We ran r2SCAN on Zr4CB3 (P2/m) and found that its mean bond length between the B site and its 6 nearest neighbours is 2.444 Å.
We ran r2SCAN on B1 N6 Sc5 (P2/m, monoclinic) and found that its mean bond length between the B site and its 6 nearest neighbours is 2.135 Å.
We ran r2SCAN on ScIn2BN4 (C2/m) and found that its mean bond length between the B site and its 6 nearest neighbours is 2.092 Å.